The Be-In pair (Be_{Ga}–In_{Ga}) in hexagonal gallium(III) nitride (charge 0, spin 1/2, about C1 symmetry, nucleus: N with 3 Ga at 1.94 Å, with the most spin) was studied in HSE06 hybrid DFT, where its net p-electron spin within the atom's projector augmented-wave sphere equals 0.514 electrons.